First-principles data

Within PBEsol ΔSCF on r2SCAN+rVV10 geometries, an I atom (bonded to Hf of the surface; accepting an H bond from O) of reacted HI (split into I (on Hf) and H (on O)) on clean (1̄11) face of HfO₂ in the monoclinic phase (coverage = 0.76/nm2) (remark: its lab check passed, but had no case like this; other products may be lower) is found to have an E_B(I 3d5/2) (adsorbate-free surface E_vac = 0, calibrated to one experimental line) of 624.23 eV.